DFT results

Crystal  Symmetry  System  Theory  Volume [Å^3/atom]
Al2AsSb  P-4m2  -2% biaxial strain in the (001) plane  PET-OMat-S (machine-learned potential)  26